DFT results

Within r2SCAN + SOC, electrons in the conduction band of triclinic CrW$_3$O$_{12}$ (space group P1) is found to have a S at carrier concentration 1e+18 cm⁻³ and T = 300 K of -746 μV K⁻¹, a S at carrier concentration 1e+19 cm⁻³ and T = 300 K of -548 μV K⁻¹, a S at carrier concentration 1e+20 cm⁻³ and T = 300 K of -352 μV K⁻¹ and a S at carrier concentration 1e+21 cm⁻³ and T = 300 K of -165 μV K⁻¹.
Holes in AgIrS2 (space group P21/m) was studied in r2SCAN + SOC (remark: The undoped crystal's own electrons and holes change the coefficient by 10 μV/K or more up to 10¹⁸ per cm³ at 900 K, and the second set's often at heavier doping and lower temperature too. Those values hang on the gap, and on giving electrons and holes the same relaxation time. r2SCAN usually makes a gap too narrow. HSE06 gives these bands a gap of 1.82 eV), where its S at carrier concentration 1e+18 cm⁻³ and T = 300 K equals 638 μV K⁻¹, its S at carrier concentration 1e+19 cm⁻³ and T = 300 K equals 440 μV K⁻¹, its S at carrier concentration 1e+20 cm⁻³ and T = 300 K equals 244 μV K⁻¹ and its S at carrier concentration 1e+21 cm⁻³ and T = 300 K equals 68 μV K⁻¹.
Holes in YF3 (space group P63/m) was studied in HSE06 + SOC, where its S at carrier concentration 1e+18 cm⁻³ and T = 300 K equals 703 μV K⁻¹, its S at carrier concentration 1e+19 cm⁻³ and T = 300 K equals 505 μV K⁻¹, its S at carrier concentration 1e+20 cm⁻³ and T = 300 K equals 308 μV K⁻¹ and its S at carrier concentration 1e+21 cm⁻³ and T = 300 K equals 121 μV K⁻¹.
Hole-type charge carriers in rhombohedral Bi$_2$(SO$_4$)$_3$ (bismuth sulphate) (space group R$\bar{3}$) was studied in HSE06 + SOC (remark: The holes are so heavy that they may hop rather than move in bands, which the calculation assumes), where its S at carrier concentration 1e+18 cm⁻³ and T = 300 K equals 789 μV K⁻¹, its S at carrier concentration 1e+19 cm⁻³ and T = 300 K equals 590 μV K⁻¹, its S at carrier concentration 1e+20 cm⁻³ and T = 300 K equals 392 μV K⁻¹ and its S at carrier concentration 1e+21 cm⁻³ and T = 300 K equals 187 μV K⁻¹.